We ran r2SCAN+rVV10 on tetragonal In₂MgTe₄ (I4̄) and found that its total (electronic + ionic) dielectric constant is 10.3. We ran DFT (r2SCAN) on monoclinic WO₃ (Cc) and found that its total (electronic + ionic) dielectric constant is 32.4. When WO3 (P21/c) is measured, the static permittivity is 300.